Calculated properties

tetragonal AsBi2In4P in I-4, under biaxial strain of +1.5% in the (001) plane
functional: r²SCAN
strain energy per atom: 2.747 meV atom⁻¹
⟨σ_∥⟩ (tension positive): 0.894 GPa

FePd2Pt in P4/mmm
functional: r2SCAN+rVV10
net magnetization: 1.1 Bohr magnetons per atom

trigonal CPSb2Zr4 in P-3m1
functional: GGA-PBEsol
stiffness matrix element C33: 219.3 GPa
stiffness matrix element C44: 120.4 GPa
ν_VRH: 0.333
v_L (polycrystal): 5.359 km s⁻¹
polycrystalline shear wave velocity: 2.681 km s⁻¹
elastic Debye temperature θ_D: 335.6 K

Ta6CN5 in R32
functional: r²SCAN
volume: 11 A^3/atom